First-principles data

Calculations on one Kr atom in amorphous SiO2 (low density) (passing through a ring of 9 Si and 9 O at one periodic cell's bottleneck, centred 2.58 Å from the nearest atom of the undisturbed structure, closest contact 2.88 Å between Kr of the gas and O of the glass) with rev-vdW-DF2 on r2SCAN+rVV10 geometries (remark: not checked against measurements; the glass is a bond-switching model) yield a permeation activation energy EP (maximum along the most favorable pathway through the glass, measured from the free gas) of 0.26 eV and an activation energy for diffusion, from the most stable site to the top of the easiest path through the glass of 0.51 eV.